DFT results

Within DFT-r2SCAN, Hf1 Ir2 Si4 Ti1 (Pm) (ε_[010] = -1%, uniaxial) is found to have a density of states within about 0.2 eV of the Fermi energy of 0.491 states/eV per atom, an energy relative to the unstrained structure of 0.692 meV per atom and a longitudinal stress in uniaxial tension (+) or compression (−) of -1.490 GPa.

Within DFT-PBE, N3 Nb1 Ti2 (P3̄m1) is found to have a density of states within about 0.2 eV of the Fermi energy of 0.452 states/eV per atom.

Cu1 Ni1 (Cmmm) was studied in DFT-PBEsol (remark: doubtful: the average over energy may be far from the value at the Fermi level itself, and can even change the other way), where its density of states within about 0.2 eV of the Fermi energy equals 0.956 states/eV per atom.

ordered MnS₀.₅Te₀.₅ (R3̄m) was studied in WC (remark: doubtful), where its density of states within about 0.2 eV of the Fermi energy equals 0.246 states/eV per atom.

hcp Tl (at a pressure of 4.5 GPa) was studied in PBE+D3(BJ), where its density of states within about 0.2 eV of the Fermi energy equals 0.399 states/eV per atom, its average vF equals 12.04 10⁵ m/s, its unscreened plasma energy averaged over polarisation directions equals 8.465 eV, its in-plane Drude plasma frequency equals 7.955 eV, its c-axis Drude plasma frequency equals 9.403 eV and its direction-averaged ρλ equals 9.673 10⁻¹⁶ Ω m².

C1 Ge2 Pb2 (Cm) was studied in RPBE (remark: doubtful), where its density of states within about 0.2 eV of the Fermi energy equals 0.247 states/eV per atom.

Within DFT-PBE, Zr6CN3 (R3) (-1.5% biaxial strain in the (0001) plane) is found to have a density of states within about 0.2 eV of the Fermi energy of 0.618 states/eV per atom, an energy relative to the unstrained structure of 8.329 meV per atom and an average in-plane normal stress (+ tensile, − compressive) of -6.083 GPa.

Within optB88-vdW, Co3 Ru1 Si4 (R3) is found to have a density of states within about 0.2 eV of the Fermi energy of 0.599 states/eV per atom, a degree of spin polarisation around EF of -35.71 % and a max. atomic spin moment ms of 0.244 Bohr magnetons.

Within DFT-r2SCAN, Ga2 Sn1 Sr1 (P4/mmm) (at a pressure of 0.5 GPa) (remark: doubtful) is found to have a density of states within about 0.2 eV of the Fermi energy of 0.494 states/eV per atom and an average vF of 6.390 10⁵ m/s.

Co1 Fe2 Ni1 (P4/mmm) was studied in revTPSS, where its density of states within about 0.2 eV of the Fermi energy equals 0.919 states/eV per atom, its average vF equals 3.313 10⁵ m/s, its degree of spin polarisation around EF equals -54.79 % and its max. atomic spin moment ms equals 2.538 Bohr magnetons.

A sheet of Pd2SeTe (on the lattice of Ni2SeTe) was studied in DFT-r2SCAN, where its density of states within about 0.2 eV of the Fermi energy equals 0.624 states/eV per atom.

Within DFT-PBE, ordered Si₁.₅Sn₀.₅C (P3m1) (biaxially strained by -2.4% in the (0001) plane) is found to have a density of states within about 0.2 eV of the Fermi energy of 0.134 states/eV per atom, an energy relative to the unstrained structure of 10.89 meV per atom and an average in-plane normal stress (+ tensile, − compressive) of -4.863 GPa.

A 2D form of Mo1 Nb1 S3 Se1 (uniaxial strain of -1.5% parallel to the shortest primitive vector) was studied in DFT-PBEsol, where its density of states within about 0.2 eV of the Fermi energy equals 0.486 states/eV per atom.

Si1 W1 (Cmmm) was studied in DFT-PBE, where its density of states within about 0.2 eV of the Fermi energy equals 0.608 states/eV per atom and its average vF equals 7.811 10⁵ m/s.

Co1 Ni1 Pt2 Si4 (Pm) was studied in DFT-PBE, where its density of states within about 0.2 eV of the Fermi energy equals 0.306 states/eV per atom.

Zr2NTe (P4/mmm) was studied in optB88-vdW, where its density of states within about 0.2 eV of the Fermi energy equals 0.776 states/eV per atom and its average vF equals 5.738 10⁵ m/s.

Mo1 N2 Zr1 (Pnnm) (at the lattice parameters of MoRuN₂) was studied in DFT-PBEsol, where its density of states within about 0.2 eV of the Fermi energy equals 0.378 states/eV per atom.

Within DFT-r2SCAN, InGaPSb (R3m) (+3% uniaxial strain along [11-20]) is found to have a density of states within about 0.2 eV of the Fermi energy of 0.108 states/eV per atom.

Within DFT-PBE, In4AuSb5 (Cm) (on the lattice of In4GaSb5) is found to have a density of states within about 0.2 eV of the Fermi energy of 0.405 states/eV per atom.

Within LAK, C1 N2 Nb2 Ta1 (Immm) (biaxially strained by +3% in the (001) plane) is found to have a density of states within about 0.2 eV of the Fermi energy of 0.446 states/eV per atom.

Within DFT-PBE, C54 TiSi₂ (+3% [001] uniaxial strain, lateral dimensions fixed) is found to have a density of states within about 0.2 eV of the Fermi energy of 0.398 states/eV per atom and a longitudinal stress in uniaxial tension (+) or compression (−) of 10.67 GPa.

Within DFT-PBEsol, HfTaTiO6 (Imm2) is found to have a density of states within about 0.2 eV of the Fermi energy of 0.574 states/eV per atom, a degree of spin polarisation around EF of 91.35 % and a max. atomic spin moment ms of 0.740 Bohr magnetons.

ScNbVMo (Pm) (+1.5% uniaxial strain along [100]) was studied in PW91, where its density of states within about 0.2 eV of the Fermi energy equals 1.301 states/eV per atom and its average vF equals 2.813 10⁵ m/s.

Within DFT (LDA), Mg1 N2 Si1 (P6̄m2) is found to have a density of states within about 0.2 eV of the Fermi energy of 0.623 states/eV per atom and an average vF of 2.087 10⁵ m/s.